Calculated properties

3C-CSi (F$\bar{4}$3m), C-site Sc, charge +3, Sc relaxed off the site, like an interstitial beside a vacancy
functional: DFT (r2SCAN)
remark: rough, as an atom is too loosely held to be harmonic
on-site force constant of Sc (softest direction): 6.9 eV/Å²
on-site force constant of Sc (intermediate direction): 14.1 eV/Å²
on-site force constant of Sc (stiffest direction): 29.9 eV/Å²